Calculated properties

formula  symmetry  system  theory  substitution energy [eV]
TaCoCuAl  No. 99  iron on the cobalt site, substituted fraction x = 1/8  PBEsol  0.2